crystal & case & theory & remark & ideal coercive field from the steepest point of the switching energy profile, forward [MV/cm] & E$_c$ (intrinsic, max. path slope, backward) [MV/cm] \\
\hline
HfO$_2$ in space group Pca2₁ (No. 29) & (011) film at +1% biaxial strain, uniform polarization reversal through the tetragonal structure & r2SCAN+rVV10 & this method missed its lab check; the tetragonal structure is no minimum here, so the path may pass by others; real films switch at far lower fields & 18.5 & 18.5 \\
wurtzite GaN with In on 50% of the cation sites & stress-free, one quasi-random Ga24In24N48 cell, uniform polarization reversal through the layered hexagonal structure & DFT (PBEsol) & the same calculation in r2SCAN+rVV10 missed its lab check; real films switch at far lower fields & 33.2 & 33.0 \\
wurtzite AlN containing 20.8 at.% boron relative to total cations & stress-free, one quasi-random Al38B10N48 cell, uniform polarization reversal through the layered hexagonal structure & DFT-LDA & the same calculation in r2SCAN+rVV10 missed its lab check; real films switch at far lower fields & 37.0 & 36.3 \\
Hf$_{0.5}$Zr$_{0.5}$O$_2$ in space group Pca2₁ (No. 29) & (001) film at 0% biaxial strain, one quasi-random Hf16Zr16O64 cell, uniform polarization reversal with the polar and spacer layers swapping roles & DFT (PBEsol) & the same calculation in r2SCAN+rVV10 missed its lab check; real films switch at far lower fields & 14.6 & 14.4 \\
wurtzite ZnO with indium substituted on 4.17% of cation sites and a compensating cation-vacancy concentration of 2.08% of cation sites & stress-free, one quasi-random Zn45In2O48 cell, uniform polarization reversal through the layered hexagonal structure & DFT-LDA & the same calculation in r2SCAN+rVV10 missed its lab check; real films switch at far lower fields & 16.1 & 16.6 \\
polar orthorhombic (Pca21) Hf0.5Zr0.5O2 with Ge on 3.12% of the cation sites and uncompensated vacancies on 1.56% of the O sites & stress-free, one quasi-random Zr16Hf15GeO63 cell, uniform polarization reversal with the polar and spacer layers swapping roles & r2SCAN+rVV10 & this method missed its lab check; another path to the same state is lower; real films switch at far lower fields & 16.1 & 14.9 \\
wurtzite AlN co-doped with Be on 2.08% of cation sites and O on 2.08% of anion sites & stress-free, one quasi-random Al47BeN47O cell, uniform polarization reversal through the layered hexagonal structure & r2SCAN+rVV10 & this method missed its lab check; real films switch at far lower fields & 31.7 & 31.7 \\
wurtzite GaN containing 16.7 at.% scandium relative to total cations & (0001) film at -1% biaxial strain, one quasi-random Ga40Sc8N48 cell, uniform polarization reversal through the layered hexagonal structure & DFT-LDA & the same calculation in r2SCAN+rVV10 missed its lab check; real films switch at far lower fields & 39.7 & 40.0 \\